Calculated properties

With rVV10, we obtain for a two-dimensional (2D) nanosheet of LiInI4O12 in P-1 (1 monolayer) an E_vac − E_VBM of 7.1 eV.
With r²SCAN+rVV10, we obtain for Sc2Nb2Fe2SiGe3 in Cm an enthalpy of formation of -0.5 eV/atom.